When LaLuAl<sub>2</sub>O<sub>6</sub> (lanthanum lutetium aluminum oxide) in P4/mmm is calculated with MS1 (remark: doubtful: it includes the strain energy of another functional's geometry), the alloy formation enthalpy from the Pm-3m parent compounds LaAlO<sub>3</sub> and LuAlO<sub>3</sub> is 7.854 meV per atom.

When La<sub>3</sub>LuAl<sub>4</sub>O<sub>12</sub> (lanthanum lutetium aluminum oxide) in Im-3m is calculated with MACE-MPA-0 (machine-learned potential) (remark: doubtful: the cell and its end members may not have kept one structure), the alloy formation enthalpy from the Pm-3m parent compounds LaAlO<sub>3</sub> and LuAlO<sub>3</sub> is 8.711 meV per atom.